DFT results

Compound  System  Functional  Remark  Energy of the transition state relative to the gas-phase reactant [eV]
the reaction Ru(CH2CHCH2)2(cod)* → Ru(CH2CHCH2)2* + cod* on Ru(0001) precovered with 7.5 CO per nm²  1.59 nm² cell, cod: 1,5-cyclooctadiene  RPBE//rev-vdW-DF2  only an estimate, as no saddle converged  4.69
dissociation of adsorbed MoI₄ into adsorbed MoI₃ and I on Si-precovered Mo(110) (10.7 Si atoms per nm²)  1.12 nm² of surface per periodic cell  RPBE//rev-vdW-DF2  -  -1.24